[r2SCAN meta-GGA] Sn₂Rh₂TiZrLi₂ (#115): convex hull distance ΔE_hull = 7 meV atom⁻¹, E_coh = 4.63 eV/atom, mass per unit volume = 7.71 g/cm^3, formation energy per atom including spin-orbit coupling = -0.764 eV/atom